Simulation summary

compound, system, method, H solution energy relative to half a gas-phase H2 molecule (negative if exothermic) [eV]
H at a subsurface interstitial site of Cu(100), "1.7 H/nm², most stable site at a depth of 2.15–4.3 Å", rev-vdW-DF2, 0.44